Simulation summary

Within PBEsol+SOC, TiMnTe4 [P-3m1, trigonal] (at 1 GPa) is found to have a net moment of 0.46 μB/atom.